Simulation summary

Ba2O4PbSr in Cmmm; DFT (r2SCAN) (remark: doubtful: the cell and its end members may not have kept one structure); energy of mixing from Ba3SrO4 and Pb3SrO4 in the Cmmm structure: -2.001 meV/atom